DFT results

formula	case	theory	HOMO level, with the atom-side vacuum level as zero [eV]	bottom empty electronic level, measured from the vacuum level on the side where the atom sits [eV]
Na single atom on free-standing 1L 1H-MoS2 with an opposite-face S divacancy at minimum separation, at 6% biaxial tensile strain	adsorption geometry, 79-atom sheet under periodic boundary conditions	r2SCAN+rVV10	-5.33	-4.86